Formula & System & Functional & Remark & Result \\
\hline
amorphous In-Ga-Zn oxide (In:Ga:Zn = 1:3:6) & O atom (bonded to 4 Zn; 2.64 Å from the defect) at interstitial H (charge -1; as H on metal; nearest metals Zn at 1.7 Å, Ga at 1.7 Å, Zn at 2.5 Å, Zn at 2.9 Å and Zn at 3.1 Å) & LAK on r2SCAN geometries & such values missed their lab check; a learned potential made the glass; usually not the lowest form at this charge & ¹⁷O NMR quadrupolar coupling parameter C_Q 1.08 MHz \\
defect complex of an oxygen vacancy and an added sulfur atom near the a-Al$_{2}$O$_{3}$/a-InGa$_{3}$Zn$_{2}$O$_{8}$ heterointerface & 0.3 Å into the amorphous InGa3Zn2O8 from interface 1 & HSE06 & one site in one model; a metastable level; the passivant doesn't stay bonded at the defect; includes a wider rearrangement of the stack; an unsure charge correction; its depth differs with its charge; this method missed its lab check & ε(+5/+4) − E$_{VBM}$, a-InGa$_{3}$Zn$_{2}$O$_{8}$ 1.23 eV \\